Calculated properties

In-Ga-Zn oxide (amorphous, 5:1:3 metal atomic ratio), O atom (bonded to 3 In and 1 Zn at 2.08 to 2.35 Å), quenched sample no. 2, free of defects | DFT (r2SCAN) (remark: such values missed their lab check; a learned potential made the glass; the sign means little, as η is near 1) | C_Q (e²qQ/h) of ¹⁷O: -2.67 MHz | asymmetry η_Q of the quadrupole coupling tensor: 0.94
Si, substitutional Sb dopant neighboring a substitutional Zn dopant, charge 0, spin 1/2, about Cs symmetry, nucleus: Sb with 3 Si at 2.54 Å and 1 Zn at 2.57 Å, part of the defect, 3.91 Å from the atom with the most spin | r2SCAN on HSE06 geometries (remark: probably depends on the cell's size; the isotropic part lacks core polarization; in a test radical the isotropic part was over 25% off the all-electron value) | ¹²¹Sb isotropic hyperfine parameter a: -32.3 MHz | axial component (A∥ − A_iso)/2 of the antimony-121 hyperfine tensor: 5.23 MHz
Pca2_1 ZrO₂ (100) slab in vacuum (6 cation layers), polar axis along c, 1 O per surface replaced by 2 F each, per 26 Å² cell | PBEsol on r2SCAN+rVV10 geometries (remark: not checked against measurements) | surface energy σ (mean of both faces, relative to the crystal and free HF and H2O at 0 K): 0.0 J/m2 | energy above the monoclinic bulk (space group P21/c), with HF and H₂O referenced to the free molecules at 0 K: 39.6 meV per cation | relative energy of the parent bulk polymorph, referenced to bulk monoclinic P21/c: 52.3 meV per cation | substitution energy per O replaced with 2 F, relative to the clean slab, with HF as reactant and H₂O as by-product (negative if exothermic): -2.416 eV | size of the vacuum-level shift from one face to the other: 0.00 eV
O vacancy–H complex near the amorphous Al₂O₃/bixbyite In₂O₃(001) interface, 2.4 Å past interface 1 into the bixbyite In₂O₃ | hybrid DFT (HSE06) (remark: one site in one model; the passivant doesn't stay bonded at the defect; its depth differs with its charge) | spin-only total magnetic moment of the supercell, charge state +3: 0.00 Bohr magnetons | minimum bond length at the H atom (H–O bond), charge state +3: 0.990 Å | Q(H) from IAO analysis, charge state +3: 0.38 e
W (Im-3m, cubic), uniaxial tension along [111] superimposed on a constant hydrostatic pressure of 4 GPa, other stress components relaxed, stress and strain relative to the hydrostatic state | DFT (r2SCAN) | volume change at 30% tensile strain: 12.1 %
C substituting for one Ta atom at a depth of 3.3 Å in Si-terminated TaSi₂(10-12), off-site relaxation of C | rev-vdW-DF2 (remark: this method missed its lab check on pure metals; a host atom moved far off its site) | reaction energy for C substitution on the Ta site, consuming CH₄(g) and producing 2 H₂(g) and Ta(s): 5.44 eV
W(NtBu)2(NMe2)2 adsorbed on bare α-quartz SiO2(0001), closed by siloxane bridges, coverage 0.70 per nm², intact | rev-vdW-DF2//r2SCAN+rVV10 (remark: not checked against measurements) | adsorption energy E_ads (negative = exothermic): -0.64 eV
amorphous InGaZnO₄ quenched at 270 K/ps, O atom (bonded to 2 In and 2 Zn; to 2 In and 1 Zn without the defect; 3.38 Å from the defect) at an O vacancy (charge +2; the missing O was bonded to 1 In, 1 Ga and 2 Zn; nearest metals Ga at 2.2 Å, In at 2.4 Å, Zn at 2.7 Å, Zn at 2.9 Å and Ga at 3.3 Å) | DFT (r2SCAN) (remark: such values missed their lab check; a learned potential made the glass) | C_Q (e²qQ/h) of ¹⁷O: 3.22 MHz | asymmetry η_Q of the quadrupole coupling tensor: 0.26
Al,Ta-codoped polar orthorhombic HfO₂ (Pca2₁) with 6.25% Al and 6.25% Ta on the cation sites, fully relaxed, one Hf₂₈Al₂Ta₂O₆₄ SQS, uniform switching through the tetragonal P4_2/nmc structure | DFT-LDA (remark: the same calculation in r2SCAN+rVV10 missed its lab check; the tetragonal structure is distorted; real films switch at far lower fields) | intrinsic coercive field for forward switching, from the steepest slope of the energy path: 14.1 MV/cm | intrinsic coercive field from max. dE/dP along the path, backward switching: 16.5 MV/cm
In-Ga-Zn oxide (amorphous, 1:1:2 metal atomic ratio), O atom (neighbours Ga at 1.81 Å (which has 4 O), In at 2.13 Å (5 O), In at 2.19 Å (5 O); 2.43 Å from the defect) at interstitial H (charge -1; as H on metal; nearest metals In at 1.8 Å, In at 2.0 Å, In at 2.9 Å, Zn at 3.0 Å and Zn at 3.0 Å) | DFT (r2SCAN) (remark: not checked against measurements; a learned potential made the glass; usually not the lowest form at this charge; includes a lasting rearrangement of the glass; without the cell's charged background, about 0.2 eV higher per unit of positive charge; with the core hole its sign may differ) | O 1s binding energy shift in the initial-state approximation, relative to the O mean in the pristine film: -0.45 eV | initial-state contribution to the O 1s binding energy shift, referenced to the same atom with no defect present: -0.58 eV
Pca2_1 HfO₂ (100) slab in vacuum (6 cation layers), c as the polar axis, biaxial strain of -3%, no adsorbates | one-shot HSE06 on r2SCAN+rVV10 orbitals and geometries (remark: this method missed its lab check; the k-mesh can miss a band edge) | ionization energy from the bulk VBM averaged over both surfaces: 8.92 eV
isolated system of one neutral silicon atom and one neutral sulfur atom, sign convention: + for a positive S end, state: lowest found | scalar-relativistic r2SCAN | electric dipole moment μ(r = 0.125 Å): 1.10 D | electric dipole moment μ(r = 0.15 Å): 1.15 D | electric dipole moment μ(r = 0.2 Å): 1.27 D | electric dipole moment μ(r = 0.25 Å): 1.28 D | electric dipole moment μ(r = 0.3 Å): 0.92 D | electric dipole moment μ(r = 0.35 Å): 0.02 D
zinc blende GeSi, Si-site Co | hybrid DFT (HSE06) (remark: this method missed its lab check) | maximum stable charge state: 0.00 e | lowest charge state that is stable: -2 e
polar orthorhombic (Pca21) Hf0.5Zr0.5O2 with La on 6.25% of the cation sites, Ga on 6.25% of the cation sites and compensating vacancies on 3.12% of the O sites, stress-free, one quasi-random Hf14Zr14La2Ga2O62 cell, uniform polarization reversal with the polar and spacer layers swapping roles | HSE06 on r2SCAN+rVV10 geometries | calculated bandgap (at the transition state): 5.2 eV
gas-phase dissociation AgCp → Ag + Cp | B2GP-PLYP-D3(BJ)//ωB97X-D3(BJ) (remark: not checked against measurements) | ΔE_diss(0 K): 1.62 eV
the reaction CH3CC* → CH2CC* + H* on Ru(0001) | r2SCAN+rVV10//rev-vdW-DF2 (remark: not checked against measurements) | reaction energy relative to isolated adsorbed species, without coadsorbate interactions: 0.08 eV